First-principles data

With r²SCAN with HSE06 band edges, we obtain for a molybdenum-for-gallium substitution (MoGa) in β-Ga2O3 (lattice site 4i, frac. coords [0.09, 0, 0.29]) (remark: further charges may be stable) a N_unpaired (q = +3) of 0.00, a N_unpaired (q = +2) of 1 and a N_unpaired (q = +1) of 2.
Calculations on a lithium-for-gallium substitution adjacent to a beryllium-for-gallium substitution (LiGa–BeGa) in wurtzite GaN (P63mc, no. 186) with DFT-HSE06 (remark: shallow levels aren't counted) yield a minimum stable defect charge q of -3 e.
Calculations on diffusion of interstitial germanium in bulk 2H-WSe2 (q=+2) with DFT-HSE06 (remark: r2SCAN's barrier changed by -0.14 eV from the smaller supercell to the larger, so it may not be converged in the cell's size) yield a 2D migration barrier in the (0 0 1) plane of 1.11 eV.
Calculations on the (110) surface of Cu3VTe2Se2 (Cmm2) (ending in half a plane of Cu over Te) with DFT-r2SCAN yield a bulk CBM minus lowest unoccupied surface-state energy of 0.13 eV and a direction-averaged surface stress (tensile positive) of 0.2 N/m.
With r²SCAN+rVV10, we obtain for NaOH(001) (P21/m, no. 11) (outermost layer H, subsurface O, from the bulk band edges) a VBM depth below vacuum of 4.2 eV.
Calculations on wurtzite AlSb(21-30) (outermost layer AlSb, subsurface AlSb, from the bulk band edges) with DFT-HSE06 yield a VBM depth below vacuum of 5.1 eV. In experiments on AlSb (phase not stated), the ionisation energy is 5.22 eV (photothreshold).
With DFT-r2SCAN, we obtain for Cd2Cu2Ba2S5(100) (C2/m, no. 12) (outermost layer Ba, subsurface S) a shift of the outer Ba atoms toward the vacuum, relative to the slab midplane of -0.35 angstrom.
Calculations on a gallium-for-germanium substitution (GaGe) in Ge3SeS2 (P21/m, no. 11) (Wyckoff 2e, fractional coordinates (0.34, 0.25, 0.83), defect formation energy minimized over allowed chemical potentials) with r²SCAN+rVV10 with HSE06 band edges yield a defect formation energy E^f for a mid-gap Fermi level of 0.58 eV.
Calculations on a boron-for-carbon substitution (BC) in 10H-SiC (P3m1, no. 156) (1a position with (x, y, z) = (0, 0, 0.48)) with r²SCAN with HSE06 band edges yield a N_unpaired (q = +1) of 0.00, a N_unpaired (q = 0) of 1 and a N_unpaired (q = -1) of 0.00.
With DFT-r2SCAN, we obtain for Cr3ScMg2S8(0001) (R-3m, no. 166) (outermost layer a half-occupied layer of Sc, subsurface Mg, from the bulk band edges) a VBM depth below vacuum of 5.5 eV.
Calculations on RhCaSr2 (Cmcm, no. 63) with r²SCAN+rVV10 yield an exfoliation energy (E_exf) of 49.9 meV/Å^2, an E_exfoliation of 255 meV/atom, a monolayer DOS at EF of 0.44 per eV per atom, a work function of the layer of 2.77 eV and a monolayer thickness between outermost atomic centers of 3.83 angstrom.
With DFT-r2SCAN, we obtain for a carbon-for-nitrogen substitution adjacent to a beryllium-for-boron substitution (CN–BeB) in h-BN a transition level ε(+1/0) measured from the VBM of -0.04 eV, an acceptor ionization energy (0/−1) of 1.41 eV and a transition level ε(−1/−2) measured from the VBM of 3.03 eV.
Calculations on Sr on Ta's site in Sr2CoTaO6 (Fm-3m) with r²SCAN with HSE06 band edges (remark: further charges may be stable) yield a N_unpaired (q = 0) of 1, a N_unpaired (q = -1) of 2, a N_unpaired (q = -2) of 1 and a N_unpaired (q = -3) of 0.00.
With r²SCAN with HSE06 band edges, we obtain for a chlorine-for-oxygen substitution (ClO) in Bi2Sr2O5 (P21/m, no. 11) (Wyckoff position 4f (0.19, 0.51, 0.93)) a transition level ε(+1/0) measured from the VBM of 2.62 eV, a donor ionization energy (+1/0) of 0.59 eV, an acceptor ionization energy (0/−1) of 2.84 eV and a transition level ε(0/−1) measured down from the CBM of 0.37 eV.
With r²SCAN with HSE06 band edges, we obtain for C on Sn's site in half-Heusler ZrNiSn (F-43m) (in the growth that favours it most) a defect formation energy E^f for a mid-gap Fermi level of 4.62 eV.
Calculations on monoclinic Ga2CaO4(001) (outermost layer 2 O, subsurface O, O, Ga, Ga, CaGa and Ga) with DFT-r2SCAN yield an energy of occupied surface states above the valence band maximum of 1.08 eV, a bulk CBM minus lowest unoccupied surface-state energy of 0.12 eV and a direction-averaged surface stress (tensile positive) of -1.1 N/m.
With r²SCAN with HSE06 band edges, we obtain for an aluminum-for-germanium substitution (AlGe) in BaGeSi3O9 (P-6c2, no. 188) (remark: further charges may be stable) an acceptor ionization energy (0/−1) of 1.70 eV and a transition level ε(0/−1) measured down from the CBM of 4.30 eV.
With DFT-HSE06, we obtain for an iodine-for-tellurium substitution (ITe) in zinc-blende CdTe a M_tot (q = +1) of 0 μ_B.
Calculations on the (210) surface of Ba2Ca2Bi2O (I4/mmm) (ending in Ba2Ca2Bi2O over Ba2Ca2Bi2O, from the bulk band edges) with DFT-HSE06 yield a VBM depth below vacuum of 3.4 eV.
With DFT-HSE06, we obtain for a random alloy of InTa0.9Nb0.1O4 (P2/c) a computed SOC-corrected band gap of 5.20 eV, a computed minimum vertical gap between the valence and conduction bands of 5.47 eV and a computed bandgap bowing coefficient b of 0.73 eV.
Calculations on AlZn2CuSe4(101) (I-42m, no. 121) (outermost layer a half-occupied layer of Cu, subsurface Se, from the bulk band edges) with DFT-HSE06 yield a VBM depth below vacuum of 6.0 eV.
With DFT-r2SCAN, we obtain for a dilute Bi solute in TiVN2 (P4/mmm) (remark: it replaces V; with a chemical potential of -1.68 eV for the replaced atom) an impurity solution energy relative to its pure element of 6.60 eV.
Calculations on Ru2Ba3O7(101) (I4/mmm, no. 139) (outermost layer a half-occupied layer of Ba, subsurface O, Ba and O) with DFT-r2SCAN yield a direction-averaged surface stress (tensile positive) of 1.9 N/m.
With DFT-r2SCAN, we obtain for Bi as a dilute alloying solute in Ru2CaGe2 (I4/mmm, no. 139) (remark: it replaces Ge) an E_sol at the solubility limit of 1.04 eV and a ΔV of 10.9 Å³ per solute atom.
With DFT-r2SCAN, we obtain for Au4Cr(110) (I4/m, no. 87) (outermost layer Au, subsurface Au and Cr) an E_vac − EF of 4.9 eV.
With r²SCAN with HSE06 band edges, we obtain for Ag on Au's site in AgAuO2 (P21/c) (remark: further charges may be stable) an emission linewidth at 300 K for hole capture by the -1 charge state of 0.24 eV.
Calculations on Sr3P4(010) (Fdd2, no. 43) (outermost layer SrP, subsurface SrP2) with r²SCAN+rVV10 yield a shift of the outer P atoms toward the vacuum, relative to the slab midplane of -0.01 angstrom and a shift of the outer Sr atoms toward the vacuum, relative to the slab midplane of -0.06 angstrom.
With DFT-r2SCAN, we obtain for Sn2AuSr(131) (Cmcm, no. 63) (outermost layer Au, subsurface Sn) a shift of the outer Au atoms toward the vacuum, relative to the slab midplane of -0.53 angstrom.
With DFT-HSE06, we obtain for a boron-for-silicon substitution adjacent to an aluminum-for-silicon substitution (BSi–AlSi) in beta-Si3N4 (P63/m, no. 176) an acceptor ionization energy (0/−1) of 1.04 eV, a transition level ε(0/−1) measured down from the CBM of 4.73 eV, a transition level ε(−1/−2) measured from the VBM of 1.75 eV and a transition level ε(−1/−2) measured down from the CBM of 4.02 eV.
Calculations on Fe2La2S5 (Cmc21, no. 36) with DFT-r2SCAN yield a formation energy per atom of -1.6 eV/atom.
Calculations on PdRhLa(001) (Imma, no. 74) (outermost layer a half-occupied layer of Rh, subsurface La) with DFT-r2SCAN yield a direction-averaged surface stress (tensile positive) of 2.1 N/m.
With r²SCAN with HSE06 band edges, we obtain for Mg on Ga's site in AgZn3GaS5 (P1) (site 1a at 0.01 0.19 0.6) (remark: further charges may be stable) a N_unpaired (q = 0) of 1 and a N_unpaired (q = -1) of 0.00.